Computed values

Crystal & Space group & Case & Functional & Remark & Result \\
\hline
Si-doped GaAlAs2 (P-4m2, 1.4×10²¹ cm⁻³, 6.25% of As sites substituted) & - & ordered alloy, periodic array of neutral dopants, at the undoped r2SCAN lattice, no spin-orbit coupling & HSE06 on r2SCAN geometries & this method missed its lab check & rise of the absorption edge 0.274 eV; optical effective mass of the holes 0.480 m_e; unscreened plasma energy 1.98 eV \\
rhombohedral GaInZnO4 & R3m & silver at the zinc position (Ag_{Zn}), ordered model, charge +1 & PBEsol & its small supercell probably lowers the symmetry & on-site force constant of Ag (softest direction) 10.7 eV/Å²; on-site force constant of Ag (intermediate direction) 10.8 eV/Å²; on-site force constant of Ag (stiffest direction) 27.3 eV/Å² \\
an O vacancy with added H near the interface of monoclinic HfO2(001) on amorphous SiO2 & - & 0.7 Å into the monoclinic HfO2 from interface 1 & HISS & one site in one model; the defect moves or rebonds away from this site; its rebonding leaves an atom further out short of a bond; includes a wider rearrangement of the stack; not checked against measurements & binding energy (positive if bound) relative to a free H atom (charge 0 before and after) 3.34 eV; binding energy (positive if bound) relative to a free H atom (charge -1 before and after) 3.66 eV; binding energy (positive if bound) relative to a free H atom (Fermi level at the CBM of monoclinic HfO2) 3.04 eV \\
Si(001)-(2×1) slab with the remaining surface sites passivated by hydrogen & - & band of the Si-H stretch of SiH bonded to three Si (one mode per cell) beside the reacting site before the step H2O(g) → OH* + H* (at the two atoms of one dimer (bare Si and bare Ge)), 2.4 nm² cell & PBEsol & - & harmonic wavenumber 2095 cm-1 \\
wz-ZnO with In and compensating vacancies on 8.33% and 4.17% of the cation lattice sites, respectively & - & stress-free, one quasi-random Zn42In4O48 cell, single domain & r2SCAN & the same calculation in r2SCAN+rVV10 missed its lab check & piezoelectric constant d33 27.9 pm/V; piezoelectric constant d31 -10.4 pm/V; piezoelectric constant d15 -11.9 pm/V; piezoelectric constant d33,f of a clamped film (along c) 14.74 pm/V \\
gaseous TaCl4(NEt2) & - & name: tetrachloro(diethylamido)tantalum & G0W0@ωB97X-D3(BJ)//ωB97X-D3(BJ) & not checked against measurements & binding energy of occupied level 1 (counted from the highest, with levels of like energy grouped) 9.9 eV; binding energy of occupied level 2 (counted from the highest, with levels of like energy grouped) 10.5 eV; binding energy of occupied level 3 (counted from the highest, with levels of like energy grouped) 11.2 eV; binding energy of occupied level 4 (counted from the highest, with levels of like energy grouped) 12.0 eV; binding energy of occupied level 5 (counted from the highest, with levels of like energy grouped) 12.0 eV; binding energy of occupied level 6 (counted from the highest, with levels of like energy grouped) 12.9 eV \\
clean m-ZrO2(001) & - & C atom (in C2H5S; bonded to 2 H, C and S) of reacted EtSH (split into C2H5S (on Zr) and H (on O)), coverage 0.93 per nm² & HSE06 ΔSCF on r2SCAN+rVV10 geometries & not checked against measurements; the surface is metastable, as it has a lower form; other products may be lower & core-level C 1s binding-energy shift (relative to C bonded to 2 H, C and S in gaseous EtSH) -1.21 eV \\
Co on W's site beside an adatom of H in free-standing monolayer 2H-WSe2 & - & - & HSE06 & such sites, shapes and spins missed their lab check & distance from the Co atom to its nearest neighbour, Se (charge 0) 2.32 Å; Bader charge of the Co atom (charge 0) 0.42 e; distance from the H atom to its nearest neighbour, Se (charge 0) 1.48 Å; height of the H atom above the sheet's outer atomic plane (charge 0) 1.19 Å; Bader charge of the H atom (charge 0) -0.10 e; net spin moment (charge -1) 1 μB \\